Compound  System  Theory  Remark  Mean nearest-neighbor distance of Ta [Å]  Shortest nearest-neighbor distance of Ta [Å]  Longest nearest-neighbor distance of Ta [Å]  Displacement of Ta from the lattice site [Å]  Mean nearest-neighbor distance of the replaced atom in the undoped host [Å]  Mean linear lattice strain if the cell were freed [%]
Zn-site-doped InGaZnO₄ (R3m, Ta/(Ta + Zn) = 6.25 at.%, N_Ta = 7.7×10²⁰ cm⁻³)  Ga and Zn in different layers, q = 0 dopant with periodic images, r2SCAN lattice of the undoped host, site point group m  r²SCAN  not checked against measurements  1.877  1.875  1.883  0.02  1.987  0.525